calcium fluoride (space group #58) | r2SCAN meta-GGA | crystal density 2.730 g/cm3 | mean NN distance 2.247 Å | cell length a 5.162 Å | lattice parameter b 5.168 Å | c-axis lattice parameter 3.561 Å | minimum pair distance r_min around Ca sites 2.247 Å; vs expt.: CaF2 (fluorite, Fm-3m): density 3.181 g/cm³ (293 K, X-ray density)
WC-type ZrSe | r2SCAN meta-GGA | crystal density 7.021 g/cm3 | mean NN distance 2.750 Å | cell length a 3.579 Å | c-axis lattice parameter 3.628 Å | average nearest-neighbor distance at the 6-coordinate Zr site 2.750 Å
CaPdAlGe (space group #160) | r2SCAN meta-GGA | crystal density 4.909 g/cm3 | mean NN distance 2.662 Å | cell length a 4.285 Å | c-axis lattice parameter 15.71 Å | average nearest-neighbor distance at the 3-coordinate Al site 2.477 Å
BaMg2AgGa (space group #107) | r2SCAN meta-GGA | crystal density 4.597 g/cm3 | mean NN distance 2.913 Å | cell length a 4.770 Å | c-axis lattice parameter 11.54 Å | average nearest-neighbor distance at the 5-coordinate Ag site 2.849 Å
Ga3AlSeTeS4 (space group #8) | r2SCAN meta-GGA | crystal density 3.942 g/cm3 | mean NN distance 2.342 Å | cell length a 13.00 Å | lattice parameter b 3.744 Å | c-axis lattice parameter 10.88 Å | lattice angle β of the conventional cell 114.6 deg
Yb6LuScO2 (space group #225) | r2SCAN meta-GGA | crystal density 9.205 g/cm3 | mean NN distance 2.643 Å | cell length a 9.765 Å | average nearest-neighbor distance at the 2-coordinate Yb site 2.441 Å
Cu3Au-type Cu3Pt | r2SCAN meta-GGA | crystal density 12.76 g/cm3 | mean NN distance 2.608 Å | cell length a 3.689 Å | average nearest-neighbor distance at the 12-coordinate Pt site 2.608 Å; vs expt.: a = 3.682 Å (ordered Cu3Au type)
BaWF6 (space group #225) | r2SCAN meta-GGA | crystal density 3.825 g/cm3 | mean NN distance 2.042 Å | cell length a 9.108 Å | average nearest-neighbor distance at the 6-coordinate Ba site 2.590 Å